Calculated properties

Task: estimate the DFT-HSE06 result for Fe2GeO5 [Pnnm].
Answer: maximum on-site magnetic moment 3.99 Bohr magnetons, saturation magnetisation μ_0M_s 0.00 T and E(lowest non-FM order) − E(FM) -232 meV per magnetic atom

Task: estimate the a test of r2SCAN+U's magnetic order (no splitting calculated) result for Fe2AlO4 spinel [Fd-3m] (remark: not an altermagnet).
Answer: HSE06 mean altermagnetic band splitting 0.000 eV

Task: estimate the optB86b-vdW result for Be2PdI6 [C2/m].
Answer: magnetic moment per atom 0.0 μ_B/atom

Task: estimate the DD-r2SCANH result for Mg2BN2F [R-3m].
Answer: minimum direct energy gap less the fundamental gap with the dielectric-dependent hybrid DD-r²SCANH 0.00 eV

Q: What does DFT-r2SCAN give for Ca2TiVN4 [R-3m]?
A: The volume per atom is 11 Å3/atom.

Q: What does r2SCAN+rVV10 give for Ni2TeS2 [P-3]?
A: The magnetic moment per atom is 0.0 μ_B/atom.

Q: What does r2SCAN+rVV10 give for MnNi2Bi [P63/mmc]?
A: The volume per atom is 15 Å3/atom.

Task: estimate the DFT-r2SCAN result for Y5In3 [P6_3/mcm].
Answer: ρ 5.56 g/cm3, ΔE vs. competing phases 21 meV/atom, cohesive energy per atom 4.01 eV/atom and density of states at the Fermi energy 1.19 per eV per atom

Task: estimate the r2SCAN+rVV10 result for Al2HfSe5 [C2/m] (no spin).
Answer: volume per atom 26 Å3/atom

Task: estimate the DFT-r2SCAN result for SrAu5Al2As [Pmma].
Answer: magnetic moment per atom 0.0 μ_B/atom

Task: estimate the r2SCAN+U result for NiCrRhO4 [Imma].
Answer: E_form -1.5 eV/atom

Task: estimate the r2SCAN+rVV10 result for Al2MoSe4 [P1].
Answer: E_form -0.8 eV/atom

Task: estimate the r2SCAN+U+rVV10 result for AgVNO5 [C2/m].
Answer: ρ 4.28 g/cm3 and ΔE vs. competing phases 46 meV/atom

Q: What does DFT-r2SCAN give for the (311) surface of Cd2Nb2O6F [Fd-3m]?
A: The surface energy is 0.7 J/m².

Task: estimate the DFT-HSE06 result for Zr3SiO8 [I-42m].
Answer: calculated smallest direct gap 5.86 eV

Q: What does DFT-r2SCAN give for BaRuO4 [I41/amd]?
A: The volume per atom is 17 Å3/atom.